{"compound": "bare alpha-Al2O3 (0001)", "system": "I atom (bonded to Si) of intact adsorbed SiH2I2, 0.73 nm⁻² coverage", "method": "r2SCAN on r2SCAN+rVV10 geometries", "remark": "at best metastable, as a reacted form is lower", "ground-state QTAIM charge of I [e]": -0.53, "I Bader charge (core-hole state, incl. hole charge) [e]": 0.13, "core-hole-induced increase in the adsorbate's Bader electron count (overestimates CT)": 0.17}